First-principles data

crystal, symmetry, case, theory, remark, result
"Cl atom transfer from adsorbed SiH3Cl to the Si-terminated CoSi2(111) surface, leaving SiH3*", -, -, optB88-vdW//rev-vdW-DF2, the same calculation in rev-vdW-DF2 missed its lab check, activation barrier from the adsorbed reactant 0.83 eV; energy of the transition state relative to the gas-phase reactant 0.47 eV
Si (Fd-3m) with Tl on 3.12% of the Si sites (1.5×10²¹ cm⁻³), -, "periodic array of neutral dopants, at the undoped r2SCAN lattice, no spin-orbit coupling", LAK on r2SCAN geometries, the same calculation in HSE06 missed its lab check, calculated change in the band gap on doping (between the host-like band edges) -0.305 eV
V_O + 2 H near the a-HfO2/a-InGaZn4O7 interface, -, "a-InGaZn4O7 side of interface 2, d = 0.9 Å", DFT-HSE06, one site in one model; one charge is only metastable; a nearby site is lower; a lower state of another sort isn't counted; includes a wider rearrangement of the stack; this method missed its lab check, transition level above valence band of amorphous InGaZn4O7 (+2/+1) 4.63 eV
wurtzite GaN doped with 33.3% Y on the cation sites, -, "(0001) film, equibiaxial strain +3%, one SQS realization, cell contents Ga32Y16N48", DFT (LDA), not checked against measurements, static permittivity perpendicular to c (at fixed strain) 12.85; static permittivity along c (at fixed strain) 17.39
S at the Σ9 (111)/(-1-15)[1-10] asymmetric tilt grain boundary in fcc Cu, -, "Cu-site substitution, solute areal density 1.0 nm⁻²", PBEsol + Landauer transport, the same calculation in r2SCAN missed its lab check on pure metals' clean boundaries; a lower structure may exist; may not be converged, specific resistance added to the clean boundary's 0.126 fΩ m²; specific resistance 0.270 fΩ m²; mean electron reflection probability (incident from the (111) grain) 22.7 %; mean electron reflection probability (incident from the (-1-15) grain) 23.9 %; Landauer conductance per area 0.8623 ×10¹⁵ S/m²
monoclinic hafnia, P2_1/c, "point defect Ta_i, charge state +1", DFT-r2SCAN, -, Bader charge of O (mean over 2 atoms 2.1 Å from the defect's centre) -1.33 e; Bader charge of O (mean over 3 atoms 2.2 Å from the defect's centre) -1.33 e; Bader charge of O (one atom 2.3 Å from the defect's centre) -1.32 e; Bader charge of O (one atom 2.4 Å from the defect's centre) -1.36 e; Bader charge of Hf (one atom 2.6 Å from the defect's centre) 2.35 e; Bader charge of Hf (one atom 2.7 Å from the defect's centre) 2.40 e
CH3C(O)CC(CH3)O adsorbed on Ir(111), -, -, rev-vdW-DF2, -, net Bader charge on the adsorbate -0.53 e; work function change on adsorption (one adsorbate per 1.03 nm²) -1.37 eV; highest harmonic wavenumber of the adsorbate 3067 cm-1
reaction CH* → C* + H* on Si-terminated tetragonal MoSi2(112), -, -, harmonic transition-state theory on optB88-vdW//rev-vdW-DF2, the same calculation in rev-vdW-DF2 missed its lab check on barriers; the surface itself rearranges, "log10 of the forward rate constant in s⁻¹ (200 °C) -5.6; log10 of the forward rate constant in s⁻¹ (300 °C) -2.3; log10 of the forward rate constant in s⁻¹ (400 °C) 0.0; log10 of the backward rate constant in s⁻¹ (300 °C, per site at unit coverages) 4.8"
wurtzite aluminum nitride, -, "point defect Hg_Al, spin state with total moment 1 μB for defect charge 0 and 0 μB for defect charge -1", HISS, such values missed their lab check, "relaxation energy (charge 0, from the geometry of charge -1) 0.65 eV; Huang Rhys factor (charge 0, from the geometry of charge -1) 19; effective phonon energy (charge 0, along the 0/-1 configuration coordinate) 26 meV; relaxation energy (charge -1, from the geometry of charge 0) 0.71 eV; Huang Rhys factor (charge -1, from the geometry of charge 0) 20; effective phonon energy (charge -1, along the 0/-1 configuration coordinate) 28 meV"
gaseous CdI2 in the saturated vapor over solid CdI2, -, "layered structure, space group P-3m1, 1 formula unit per primitive cell", r2SCAN-D4//rev-vdW-DF2, the same calculation in rev-vdW-DF2 missed its lab check on differences between like compounds; melting and decomposition are ignored, mole fraction (at the temperature where the vapor pressure is 1 Torr) 0.97
the reaction Al(N(CH3)2)(iPr-amd)* → Al(iPr-amd)* + N(CH3)2* on Al/Co-terminated CoAl(110), -, "iPr-amd: N,N'-diisopropylacetamidinate", harmonic transition-state theory on r2SCAN+rVV10//rev-vdW-DF2, the same calculation in rev-vdW-DF2 missed its lab check on barriers; the slab's lower magnetic state isn't used, "log10 of the forward rate constant in s⁻¹ (200 °C) 6.7; log10 of the forward rate constant in s⁻¹ (300 °C) 7.7; log10 of the forward rate constant in s⁻¹ (400 °C) 8.5; log10 of the backward rate constant in s⁻¹ (300 °C, per site at unit coverages) 5.9"
the gas-phase dissociative electron attachment e⁻ + RhBr3 → RhBr2 + Br⁻, -, -, PBE0-D3(BJ)//ωB97X-D3(BJ), not checked against measurements; a ground state's spin is unsure, thermochemical threshold energy at 0 K -1.54 eV